[MACE-MPA-0 (machine-learned potential)] chalcopyrite lithium gallium diselenide: formation energy = -0.93 eV/atom
[r²SCAN] Cd3ZnO4 (space group Pmmm): density = 7.908 g/cm³, mean distance to the nearest neighbour = 2.252 Å, lattice constant a = 3.233 Å, lattice constant b = 4.635 Å, lattice constant c = 6.540 Å, mean distance from Cd to its 6 nearest neighbours = 2.331 Å